Calculated properties

Al3Sc (L12, Cu3Au structure type), Σ5 (210)[001] symmetric tilt GB, Co on Al site, substituting on the most compressed Al site, one solute atom per 1.12 nm² by DFT (r2SCAN) (remark: not checked against measurements) → segregation energy from a substitutional site in bulk Al3Sc (negative if bound) -0.27 eV